step AlCl(ad) + H(ad) → Al(ad) + HCl(ad) on the Al termination of Al3Ta(110)
functional: optB88-vdW//rev-vdW-DF2
remark: the same calculation in rev-vdW-DF2 missed its lab check; probably too high; only an estimate, as no saddle converged
activation barrier with respect to the separately adsorbed reactants: 1.18 eV

gas-phase reaction BiHCl2 → BiCl2 + H
functional: a collision-limit estimate on CCSD(T)//PBE0-D3(BJ)
remark: not checked against measurements
maximum possible log10 k∞ at 200 °C, k∞ in s⁻¹: -8.4
maximum possible log10 k∞ at 300 °C, k∞ in s⁻¹: -4.1
maximum possible log10 k∞ at 400 °C, k∞ in s⁻¹: -1.1

neutral H atom interacting with a neutral Co atom in vacuum, lowest-lying state found, measured from the free-atom dissociation limit
functional: scalar-relativistic PBE0
remark: not checked against measurements
pair potential V(r) at r = 0.25 Å: 395.7 eV
pair potential V(r) at r = 0.3 Å: 257.2 eV
pair potential V(r) at r = 0.35 Å: 171.7 eV
pair potential V(r) at r = 0.4 Å: 117.5 eV
pair potential V(r) at r = 0.45 Å: 82.31 eV
pair potential V(r) at r = 0.5 Å: 58.81 eV

α-Ga2O3 (space group R-3c), Zr on Ga's site, charge +1, no free-carrier scattering, 1e20 defects/cm³
functional: r²SCAN + T-matrix and Boltzmann transport
remark: this method missed its lab check on dopants that give free carriers; the defect's scattering is probably a little low
mean phonon-defect scattering rate at 1.5 THz (force-constant perturbation only): 0.44 ns⁻¹
mean phonon-defect scattering rate at 2 THz (force-constant perturbation only): 1.6 ns⁻¹
mean phonon-defect scattering rate at 3 THz (force-constant perturbation only): 16 ns⁻¹
mean phonon-defect scattering rate at 4 THz (force-constant perturbation only): 65 ns⁻¹
mean phonon-defect scattering rate at 6 THz (force-constant perturbation only): 29 ns⁻¹
mean phonon-defect scattering rate at 8 THz (force-constant perturbation only): 84 ns⁻¹